Simulation summary

Calculations on Ir growth on Ir(111) by thermal ALD, half-cycle A: Ir(acac)(CO)2, half-cycle B: (CH3)3CNH2 (doses: 10 Pa for 2 s then 100 Pa for 10 s, with 5 s purges, acac: acetylacetonate) with a mean-field microkinetic model on optB88-vdW//rev-vdW-DF2 (worse than guessing on published processes) (remark: this model missed its lab check; the model has no sink for the precursor's carbon, so any that stays limits growth; unlimited, CVD-like growth from an endless supply of gas, with solid C favoured) yield a net Ir deposition per ALD cycle at 400 °C of 4.2 atoms/nm².

With a mean-field microkinetic model on optB88-vdW//rev-vdW-DF2 (worse than guessing on published processes), we obtain for thermal ALD of IrSi on Si-terminated IrSi(011) (axes b < a < c) from Ir(C2H4)2Cp, then SiH2Cl2 (doses: 10 Pa for 2 s then 100 Pa for 10 s, with 5 s purges) (remark: this model missed its lab check; growth from the precursor alone may be false; the model has no sink for the precursor's carbon, so any that stays limits growth; some by-products' volatility is assumed; self-limited growth, off the film's composition, with solid C favoured; not yet steady) a net Ir deposition per ALD cycle at 300 °C of 0.50 atoms/nm² and a net Si deposition per ALD cycle at 300 °C of 0.28 atoms/nm².